Computed values

Crystal  Space group  System  Functional  Remark  Result
Co8N  Fm-3m  C substituting for N, 1 in 4  r2SCAN+rVV10  doubtful: it includes the strain energy of another functional's geometry  substitution energy 0.61 eV
CaLa2Ni2  Cmmm  (110) surface, 12.1 Å film  DFT (PBEsol)  -  vacuum work function 2.70 eV
Ti2IrSi2  C2/m  -  MGGAC  -  DOS within ~0.2 eV of EF 0.624 states/eV per atom
Hf3Pd4Bi2Sb2  Fmm2  V substituting for Hf (site 2 of 2), 1 in 9  MACE-MPA-0 (machine-learned potential)  -  substitution energy 1.87 eV
V2Pd5(001)  C2/c  film 10.4 angstroms in thickness  r2SCAN meta-GGA  -  total magnetic moment per atom 0.49 μB per atom
TiPd  P4/mmm  In substituting for Pd, 1 in 16  HSE06 hybrid DFT  doubtful: it includes the strain energy of another functional's geometry  substitution energy 0.92 eV
In3Al2N5  I-4m2  V_Al (q = 0) defect, calculated in a cell of 50 atoms  r2SCAN meta-GGA  -  net spin magnetization integrated over the cell 3 μB; maximum site-projected spin moment 0.517 μB
TiWCN  P3  substitutional vanadium impurity at the titanium site (site 3 of 3), 1 in every 9 substituted  DFT (PBEsol)  -  DOS within ~0.4 eV of EF 0.335 states/eV per atom
cubic BaF2(110)  Fm-3m  film 8.7 angstroms in thickness  DFT (PBEsol)  -  ionization potential (IP) 6.54 eV
FePb2  I4/mcm  -  r2SCAN meta-GGA  -  cell volume per atom 22.9 Å3/atom
ScRh4  I4/m  (110) surface, 12.9 Å film  SCAN+rVV10  -  DOS within ~0.2 eV of EF 1.181 states/eV per atom
GdCu  -  (110) film, ≈12 Å thick, Cu → Ag substitution at the outermost Cu sites  HSE06 hybrid DFT  -  total magnetic moment per atom 3.85 μB per atom